When an interstitial nitrogen atom paired with a substitutional phosphorus atom on the molybdenum site in Mo (molybdenum) (space group Im3̄m) (supercell, N_sites = 108) is calculated with r²SCAN, the N-P distance (in the most stable configuration found) is 1.73 Å.